Simulation summary

Within rev-vdW-DF2, trigonal MnCrS4 (P-3m1) (m/n superlattice, m = 2, n = 2) is found to have a DOS within ~0.4 eV of EF of 0.337 states/eV per atom, a spin polarization P close to the Fermi level of 59.99 % and a highest spin moment of any atom of 1.141 μB.
CuPt-type PtAg was studied in PBEsol, where its DOS within ~0.4 eV of EF equals 0.443 states/eV per atom.